First-principles data

Task: estimate the PBEsol ΔSCF on r2SCAN+rVV10 geometries result for an O atom (bonded to H and C, and to 2 Mo of the surface) of intact adsorbed tBuOH on adsorbate-free Mo(110) (0.89 nm⁻² coverage) (remark: not checked against measurements).
Answer: core-level O 1s binding-energy shift (relative to O bonded to H and C in gaseous tBuOH, after adding the adsorbate-free surface's work function) -0.16 eV

Q: What does DD-PBE0 on HSE06 geometries give for a Mo_C center in cubic C (space group Fd-3m) (charge 0, spin 1, about Td symmetry, nucleus: Mo with 12 C at 1.86 to 2.59 Å, part of the defect and with the most spin)?
A: The net spin on the atom (in its Voronoi cell) is 1.452 electrons.

Task: estimate the r²SCAN result for the (Si_Y + V_Y) complex in cubic Y2O3 (Y site (6 × O, 2.25–2.33 Å), q = -2).
Answer: Bader charge of O (one atom 1.3 Å from the defect's centre) -1.58 e, Bader charge of O (one atom 2.6 Å from the defect's centre) -1.59 e, Bader charge of O (one atom 2.7 Å from the defect's centre) -1.59 e, Bader charge of O (one atom 2.8 Å from the defect's centre) -1.40 e, Bader charge of O (mean over 2 atoms 3.2 Å from the defect's centre) -1.42 e and Bader charge of O (one atom 3.4 Å from the defect's centre) -1.42 e

Task: estimate the r2SCAN+rVV10//rev-vdW-DF2 result for the reaction RuH2(PF3)4* → RuH2(PF3)3* + PF3* on Al-terminated RuAl(100) precovered with 4.3 C2H5 per nm² (1.61 nm² cell) (remark: the same calculation in rev-vdW-DF2 missed its lab check on clean surfaces' barriers; the barrier may be too high, as the path starts above the reactants' lowest state; the clean surface's value is doubtful).
Answer: energy of the transition state less that on the clean surface, both relative to the gas 1.21 eV

Task: estimate the LAK on r2SCAN geometries result for an O atom (bonded to 3 In and 1 Ga; 3.54 Å from the defect) at interstitial H (charge +1; as a hydroxyl; nearest metals In at 2.4 Å, In at 2.6 Å, In at 2.6 Å, In at 2.8 Å and In at 2.9 Å) in amorphous indium gallium oxide with an atomic In:Ga ratio of 3:1 (remark: such values missed their lab check; a learned potential made the glass).
Answer: quadrupole coupling C_Q of ¹⁷O -0.97 MHz

Q: What does RPBE//r2SCAN+rVV10 give for the reaction Si-O-H* + ZrCl4 → Si-O-ZrCl3* + HCl (next cycle's ligand exchange; following O-H* + SiCl4 → O-SiCl3* + HCl and then O-SiCl3* + H2O → O-SiCl2(OH)* + HCl and then O-SiCl2(OH)* + H2O → O-SiCl(OH)2* + HCl and then O-SiCl(OH)2* + H2O → O-Si(OH)3* + HCl; the grafted Si is bonded to one O of the surface) on α-cristobalite SiO2(101) with 4.9 single silanols per nm² (1.63 nm² cell) (remark: r2SCAN+rVV10 missed its lab check on barriers)?
A: The activation barrier (from the adsorbed state) is 0.50 eV, the transition-state energy (relative to the separated reactants) is 0.51 eV, the reverse barrier (from the adsorbed products) is 0.23 eV and the overall barrier (largest rise from any state to a later one, desorption included) is 0.51 eV.

Q: What does r2SCAN-D4/SMD//B3LYP-D4 with no outer waters give for the aqueous conversion of [Ce(SO3)(H2O)7]⁺ (capped square antiprismatic, doublet, ligand bound by 2 O) to [Ce(SO3)(H2O)6]⁺ (dodecahedral, doublet, ligand bound by 2 O) (balanced by liquid water; ligand, in any protonation state: sulfite) (remark: not checked against measurements; Ce's f orbital was held fixed, which can move it by several kJ/mol)?
A: The standard Gibbs energy change at 25 °C is 0.8 kJ/mol.

Task: estimate the r2SCAN on HSE06 geometries result for the (F_O + N_O) complex in HfZrO4 (space group Pc) (polar orthorhombic phase, Hf and Zr in alternate (001) planes, charge -1, spin 1/2, on the O site with 1 Hf and 2 Zr at a mean 2.11 Å and the O site with 2 Hf and 2 Zr at a mean 2.19 Å, about C1 symmetry, nucleus: Zr with 7 O at 2.08 to 2.21 Å, 3.31 Å from the atom with the most spin) (remark: not checked against measurements).
Answer: quadrupole coupling eQVzz/h of ⁹¹Zr 11.9 MHz